hybrid DFT (HSE06) run on (Ba, Nb) co-doped monoclinic ZrO₂ (P21/c) with 6.25% Ba and 12.5% Nb on the cation sites, stress-free, one quasi-random Zr26Nb4Ba2O64 cell (remark: the monoclinic phase is strongly distorted) finished: mean static dielectric constant at fixed strain = 23.2, smallest principal component of the clamped static dielectric tensor = 18.0, middle principal static relative permittivity at fixed strain = 24.2, largest principal static εr at constant strain = 27.4
DFT (LDA) run on Sr-doped m-Hf₀.₅Zr₀.₅O₂ (space group P21/c), 3.12 cat.% Sr, with 1.56% compensating and 3.12% uncompensated vacancies on the O sites, stress-free, one quasi-random Zr16Hf15SrO61 cell (remark: not checked against measurements) finished: mean static dielectric constant at fixed strain = 19.6, average ion-clamped dielectric constant ε∞ = 6.06, smallest principal component of the clamped static dielectric tensor = 16.0, middle principal static relative permittivity at fixed strain = 20.0, largest principal static εr at constant strain = 22.9